Simulation summary

Calculations on orthorhombic Ag5CuHf6 [Cmm2, no. 35] with N12 yield a formation energy of -0.07 eV per atom.
Calculations on Nb4V2CN5 [P3m1] with HSE (remark: doubtful: it includes the strain energy of another functional's geometry) yield a formation energy of -1.06 eV per atom.